Simulation summary

Task: estimate the GGA-PBEsol result for the band of the bend of CH bonded to two C and Ru (mixed with the Si-O stretch of OH bonded to Ru and Si; the 5th highest in wavenumber of 5 such; 6 modes per cell) at the reacting site before the step O-Ru(C5H5)* + H2O + H2O → O-Ru(OH)* + CpH + H2O (earlier: RuCp2 binds at O-H and loses Cp as CpH) on α-cristobalite SiO2(101) with 4.9 single silanols per nm² (1.6 nm² cell) (remark: not checked against measurements).
Answer: infrared intensity (per cell, field normal to the surface) 28 km/mol